DFT results

When Pb2Ac2O7 (space group Imma) is calculated with HSE, the calculated min. direct gap is 1.40 eV and the calculated band gap with SOC is 1.40 eV. When MgBi2YNaI12 (space group P312, #149) is calculated with HSE, the calculated min. direct gap is 3.79 eV. When FeZnSi2N4 (space group P21, #4) is calculated with HSE, the calculated min. direct gap is 3.72 eV. We ran HSE on Mg3SiO (space group C2/c) and found that its calculated min. direct gap is 1.11 eV. When Th5N6F2 (space group R-3m, #166) is calculated with HSE, the calculated min. direct gap is 3.09 eV and the calculated band gap with SOC is 2.60 eV. When Ga2CuLiO4 (space group P-3m1, #164) is calculated with HSE, the calculated min. direct gap is 4.12 eV and the calculated band gap with SOC is 2.96 eV. We ran HSE on LaNdO3 (space group P3m1) (remark: 4f levels left out) and found that its calculated min. direct gap is 5.54 eV. When MoNbO4 (space group P2/c, #13) is calculated with r²SCAN, the calculated min. direct gap is 1.16 eV.